First-principles data

Crystal	Space group	Theory	Electron effective mass [mₑ]
C$_{14}$H$_{12}$O$_{2}$	#2	r²SCAN+rVV10	6.30